Computed values

Within PET-MAD-S 1.6+D3(BJ) (machine-learned potential), Cs2YLuS4 (space group P-3m1) (remark: without LO-TO splitting) is found to have a highest zone-center phonon frequency of 315 cm-1.

Cu2SnTe3 (space group Imm2, #44) (+1% equibiaxial strain in (010)) was studied in PET-OMAD-S (machine-learned potential) (remark: without LO-TO splitting), where its highest zone-center phonon frequency equals 178 cm-1.

Within r²SCAN, Pb4P2IBr (space group P2/m, #10) (remark: without LO-TO splitting) is found to have a highest zone-center phonon frequency of 239 cm-1.

Al2AsSb (space group P-4m2, #115) was studied in PET-MAD-S 1.6 (machine-learned potential) (remark: without LO-TO splitting), where its highest zone-center phonon frequency equals 358 cm-1.

Ca2HfNbN4 (space group P2/m, #10) was studied in GGA-PBEsol (remark: without LO-TO splitting), where its highest zone-center phonon frequency equals 622 cm-1.

Ti3InB (space group Pm-3m) was studied in PET-OMat-S (machine-learned potential) (remark: without LO-TO splitting), where its highest zone-center phonon frequency equals 670 cm-1.

Within GGA-PBEsol, YCuP2 (space group I-4m2) (remark: without LO-TO splitting) is found to have a highest zone-center phonon frequency of 436 cm-1.

CdZn3S3Se (space group R3m) (+4.5% shear strain between [0001] and [11-20]) was studied in HSE06 (remark: without LO-TO splitting), where its highest zone-center phonon frequency equals 336 cm-1.

Within GGA-PBEsol, LuCuO2 (space group P63/mmc, #194) (-1% equibiaxial strain in (10-10)) (remark: without LO-TO splitting) is found to have a highest zone-center phonon frequency of 758 cm-1.

Within GGA-PBEsol, diamond (carbon) (+3% equibiaxial strain in (110)) (remark: without LO-TO splitting) is found to have a highest zone-center phonon frequency of 1282 cm-1. Experimentally, unstrained C (diamond, Fd-3m) has a highest zone-centre phonon of 1332.3 cm⁻¹ (Raman).

Within r²SCAN, Sn4CdSeTe4 (space group R3m, #160) (remark: doubtful: differences from other cells or methods may come from unequal k-meshes, smearings or other settings; without LO-TO splitting) is found to have a highest zone-center phonon frequency of 140 cm-1.

Within PET-MAD-S 1.6 (machine-learned potential), Cs2HgF5 (space group P4/mmm, #123) (remark: without LO-TO splitting) is found to have a highest zone-center phonon frequency of 437 cm-1.

Within HSE06, CdAs2 (space group I4122) (-0.75% uniaxial strain along [110]) (remark: without LO-TO splitting) is found to have a highest zone-center phonon frequency of 266 cm-1.

Within MACE-MPA-0 (machine-learned potential), BeZnSn2As4 (space group I-42m, #121) (remark: without LO-TO splitting) is found to have a highest zone-center phonon frequency of 485 cm-1.

Within MACE-MPA-0 (machine-learned potential), Rb2CuAuC4 (space group Pmmm, #47) (at 1.5 GPa) (remark: without LO-TO splitting) is found to have a highest zone-center phonon frequency of 2017 cm-1.

HfAuAgZn (space group F-43m) was studied in GGA-PBEsol (remark: without LO-TO splitting), where its highest zone-center phonon frequency equals 143 cm-1.